DFT results

## initial intermediate in the rupture of the Si-N bond of SiF3-NHSiH3, a molecular model of silicon nitride, by the H2F3⁻ anion in water, 3 further explicit waters, etchant at 1 mol/L, associative path; at this point: adduct
B3LYP-D4/C-PCM results
length of the Si–N bond to the leaving group: 1.731 angstrom

## the second transition state in the aqueous cleavage of the Si-N bond of Si(NHSiH3)2(OH)-NHSiH3 (a cluster model of silicon nitride) by two HF, 3 further explicit waters, etchant at 1 mol/L, its parts already together, associative path; at this point: Si-N breaks
B3LYP-D4/C-PCM results
length of the Si–N bond to the leaving group: 2.655 angstrom
magnitude of the imaginary frequency ν‡: 62 cm-1